Simulation summary

compound; space group; system; method; remark; result
otherwise H-passivated Si(110) surface; -; reaction SiH4(g) → SiH3* + H* (dissociative adsorption) at two top atoms that surface each other across a trough (bare Si and bare Si), lateral cell area of 1.25 nm²; rev-vdW-DF2//r2SCAN+rVV10; "r2SCAN+rVV10 missed its lab check on barriers; a barrierless path may exist"; "activation barrier (from the adsorbed state) 0.05 eV; transition-state energy (relative to the separated reactants) -0.13 eV; reverse barrier 2.21 eV; overall barrier (largest rise from any state to a later one) 0.05 eV"
gaseous Ru(CO)(N2)⁻; -; doublet, anion of: carbonyl(dinitrogen)ruthenium; ωB97X-D3(BJ); -; "zero-point energy 0.401 eV; lowest harmonic wavenumber 19 cm-1; highest harmonic wavenumber 2293 cm-1"
amorphous Si2N2O with 1.7 NH2, 3.4 OH and 3.4 NH per nm²; -; reaction O-H* + HfCl4 → O-HfCl3* + HCl, 1.18 nm² cell, gas at 10 Pa; transition-state theory on HSE06-D3(BJ)//r2SCAN+rVV10; "r2SCAN+rVV10 missed its lab check on sticking probabilities; includes a surface proton's move; its edge-sharing tetrahedra may be unusually reactive; one patch of a glass that a learned potential made; the adsorbed by-product has given its proton to another atom; the saddle may be that of another motion; the slab has a lower form"; "log10 of the net rate per site in s⁻¹, ignoring competing reactions (150 °C) -0.3; log10 of the net rate per site in s⁻¹, ignoring competing reactions (250 °C) 2.7; log10 of the net rate per site in s⁻¹, ignoring competing reactions (350 °C) 3.9; log10 of the net rate per site in s⁻¹, ignoring competing reactions (450 °C) 4.0"
manganese on the Al sublattice at the Σ3 (111)[1-10] symmetric tilt grain boundary in RuAl with the CsCl structure; -; 3.24 at/nm² of solute; r2SCAN + Landauer transport; "this method missed its lab check on pure metals' clean boundaries; the solute hardly binds there; the solute's site lies off the boundary plane; what a magnetic solute adds depends strongly on the functional; may not be converged"; "specific resistance of one spin channel alone (spin up) 4.02 fΩ m²; specific resistance of one spin channel alone (spin down) 2.94 fΩ m²"
alpha-Al2O3; R-3c; C on Al's site next to a vacancy of Al, charge -2, C3 symmetry; HSE06 at r2SCAN's lattice; -; mean distance from C to 3 O neighbours (for the defect's C) 1.283 Å
SiH4* ⟶ SiH3* + H* at the Si-terminated (011) facet of RhSi (MnP structure type, lattice constants b < a < c); -; -; harmonic transition-state theory on rev-vdW-DF2; this method missed its lab check on barriers; "log10 of the forward rate constant in s⁻¹ (200 °C) 12.1; log10 of the forward rate constant in s⁻¹ (300 °C) 12.3; log10 of the forward rate constant in s⁻¹ (400 °C) 12.4; log10 of the backward rate constant in s⁻¹ (300 °C, per site at unit coverages) 4.2; log10 of the reaction probability per collision from the gas (300 °C) -0.1"
the transition state of the gas-phase silylation MoO2F2 + SiH4 → MoO2(SiH3)F + HF; -; singlet path; ωB97X-D3(BJ); -; "magnitude of the imaginary frequency 1013 cm-1; Mo-H distance (additional bond between the two reactants) 1.96 Å; Mo-H Mayer bond order (additional bond between the two reactants) 0.20; total Hirshfeld charge on the first reactant's atoms -0.13 e"
amorphous InGaZnO4 of low density (5.24 g/cm³); -; "In atom (neighbours O at 2.09, 2.10, 2.15, 2.29, 2.29 and 2.43 Å; nearest metal Zn at 2.98 Å; 4.87 Å from the defect) at an O vacancy holding one H (charge 0; as H on metal; the missing O was bonded to 2 Ga and 1 Zn; nearest metals Ga at 1.8 Å, Ga at 2.0 Å, Zn at 2.3 Å, In at 3.4 Å and In at 3.9 Å)"; HSE06 on r2SCAN geometries; "not checked against measurements; a learned potential made the glass; it may ionize in a larger cell; this method's Ga and In couplings were 30 to 70% too small in two measured radicals; the isotropic part lacks core polarization; this form is never the stable one in HSE06"; "isotropic ¹¹⁵In hyperfine coupling 105 MHz; principal ¹¹⁵In hyperfine value (smallest in size) 103 MHz; principal ¹¹⁵In hyperfine value (middle in size) 103 MHz; principal ¹¹⁵In hyperfine value (largest in size) 111 MHz"
isolated neutral Sn–Pb atom pair; -; b = 0 trajectory on the lowest electronic state found, as a function of relative translational energy; scalar-relativistic CCSD(T); "not checked against measurements; lacks spin-orbit coupling, which matters here"; "distance of closest approach (at 1 eV) 2.122 Å; distance of closest approach (at 3 eV) 2.001 Å; distance of closest approach (at 10 eV) 1.796 Å; distance of closest approach (at 30 eV) 1.561 Å; distance of closest approach (at 100 eV) 1.286 Å"
amorphous Si3N4 with 4.3 NH2 and 4.3 NH per nm²; -; band of the antisymmetric Si-N stretch of NH bonded to two Si (one mode per cell), 1.2 nm² cell; rev-vdW-DF2; "such values missed their lab check in r2SCAN+rVV10; one small patch, and a learned potential made the glass"; harmonic wavenumber 937 cm-1
3-atom copper cluster on the (111) surface of silver; -; most stable flat-lying geometry; r2SCAN+rVV10; -; "shortest Cu-Cu distance within the cluster 2.43 Å; shortest distance to a surface Ag atom 2.55 Å; net Bader charge on the cluster 0.13 e; net Hirshfeld spin moment on the cluster 0.0 μB; adhesion energy against the free cluster frozen in this shape (positive if bound) 5.36 eV"
AlN(10-10) (clean surface); -; "C atom (in C4H12NSi; bonded to 3 H and Si; one of 2 alike) of reacted SiMe3(NMe2) (split into C4H12NSi (on Al and N) and CH3 (on Al)), θ = 1.08 nm⁻²"; PBEsol ΔSCF on r2SCAN+rVV10 geometries; "not checked against measurements; other products may be lower"; core-level C 1s binding-energy shift (relative to C bonded to 3 H and Si in gaseous SiMe3(NMe2)) -0.47 eV
LuPtAl; Pnma; r2SCAN structure, axes b < a < c; r2SCAN + Boltzmann transport with a constant mean free path; not checked against measurements; "transverse orbital magnetoresistance Δρ/ρ (averaged over three axes, with field times mean free path at 100 T nm) 1.8 %; transverse orbital magnetoresistance Δρ/ρ (averaged over three axes, with field times mean free path at 1000 T nm) 41 %; longitudinal orbital magnetoresistance Δρ/ρ (averaged over three axes, with field times mean free path at 100 T nm) 0.62 %; longitudinal orbital magnetoresistance Δρ/ρ (averaged over three axes, with field times mean free path at 1000 T nm) 9.8 %"
indium zinc oxide (amorphous, 1 In per 2 Zn); -; "Zn atom (bonded to 3 O; 2.83 Å from the defect) at an O vacancy holding one H (charge -1; as H on metal; the missing O was bonded to 1 In and 3 Zn; nearest metals In at 1.9 Å, Zn at 1.9 Å, Zn at 2.3 Å, Zn at 2.4 Å and Zn at 3.6 Å)"; r2SCAN meta-GGA; "such values missed their lab check; a learned potential made the glass; it may ionize in a larger cell; metals trap two of the electrons, and in HSE06 such forms are almost never as stable as charge +1"; "quadrupole coupling C_Q of ⁶⁷Zn 45.5 MHz; field-gradient asymmetry η 0.29"
GaN (gallium mononitride); P63mc, No. 186; wurtzite-type, sheared along [2-1-10] on (0001) with the remaining stresses relaxed to zero; r2SCAN meta-GGA; on a k-mesh that may miss the band edges; "computed band gap (at 17.5% shear strain) 1.65 eV; computed band gap (at 21% shear strain) 1.52 eV; computed band gap (at 24.5% shear strain) 1.40 eV; computed band gap (at 28% shear strain) 1.31 eV; computed band gap (at 31.5% shear strain) 1.24 eV; computed band gap (at 35% shear strain) 1.20 eV"
the reaction Ir(Cp)* → Ir* + (Cp)* on Ir(211); -; -; harmonic transition-state theory on rev-vdW-DF2; "this method missed its lab check on barriers; no saddle, and the path may rise further"; "log10 of the forward rate constant in s⁻¹ (200 °C) 6.9; log10 of the forward rate constant in s⁻¹ (300 °C) 8.0; log10 of the forward rate constant in s⁻¹ (400 °C) 8.7; log10 of the backward rate constant in s⁻¹ (300 °C, per site at unit coverages) 8.0"
LiAl3; Pm-3m, No. 221; Li interstitial, non-split, open-site interstitial, lowest E_f of those found; PBEsol + dilute-defect thermodynamics with r2SCAN vibrations; not checked against measurements; "log10 of the equilibrium concentration per lattice site at 400 °C (stoichiometric crystal) -15.4; log10 of the equilibrium concentration per lattice site at 400 °C (0.2 at.% excess Al) -15.4; log10 of the equilibrium concentration per lattice site at 400 °C (0.2 at.% excess Li) -15.3"
formation of cyclo[CH2CH2CH2CHCH]* and H* from cyclo[CH2CH2CH2CH2CH]* on the W(110) facet; -; -; RPBE//rev-vdW-DF2; -; activation barrier from the adsorbed reactant 0.26 eV
O at an interstitial site in amorphous In-Ga-Zn oxide (In:Ga:Zn = 2:1:1 at. ratio); -; at a site where it rests at charge 0 as a peroxide ion, with O bonded to Zn at 2.09 Å, Zn at 2.13 Å, In at 2.36 Å, and O bonded to Ga at 1.95 Å, Zn at 2.08 Å, In at 2.36 Å, Fermi level at the conduction band minimum, against ½O2; HSE06 (relaxed in HSE06); "a learned potential made the glass; not checked against measurements, and a related check on crystals missed; one site in one model; includes a lasting rearrangement of the glass"; formation energy (charge -2) -1.09 eV
gas-phase reaction cyclo[C(CH2CH3)(SiI3)CHCHCHCH] → EtCp + SiI3; -; -; ωB97M(2)//PBE0-D3(BJ); not checked against measurements; reaction enthalpy at 298 K 282.5 kJ/mol
SiH3(NMe2) adsorbed on α-quartz SiO2(0001) with 9.7 geminal silanols per nm²; -; non-dissociative adsorption, θ = 0.70 nm⁻²; RPA+rSE@PBEsol//r2SCAN+rVV10; not checked against measurements; adsorption energy (negative if bound) -0.53 eV
F at an interstitial site in amorphous In-Ga-Zn oxide (In:Ga:Zn = 1:3:6 at. ratio); -; charge -1, as a fluoride ion, with F bonded to Zn at 2.06 Å, Ga at 2.17 Å, Zn at 2.19 Å, Zn at 2.37 Å; r2SCAN meta-GGA; a learned potential made the glass; "highest harmonic wavenumber of the defect's atoms, with the host held 369 cm-1; Bader charge of that F -0.82 e"
sixfold-coordinated site on ScF3(100); -; reaction Sc(CH3)* + F* + CH4(g) → Sc(CH3)2* + HF(g) at a top Sc atom (originally bonded to 6 F), A = 1.62 nm² per surface cell; r2SCAN+rVV10; not checked against measurements; reaction energy of the ligand's uptake 2.94 eV
θ-TaN(0001), with a full layer of NH in the places of the next N; -; reaction N-H* + HfCl4 → N-HfCl3* + HCl (first ligand exchange), lateral cell area of 0.89 nm²; r2SCAN+rVV10; -; "zero-point correction to the transition-state energy (relative to the separated reactants) -0.13 eV; zero-point correction to the reaction energy (from the separated reactants to the separated products) -0.12 eV"